Calculated properties

Task: estimate the DD-r2SCAN result for Rh on Hf's site in monoclinic HfO2 [P21/c] (net spin 0 μB at charge -1 and 1 μB at charge -2) (remark: the host also self-traps holes; such values missed their lab check).
Answer: emission FWHM at 0 K for hole capture in charge state -2 0.58 eV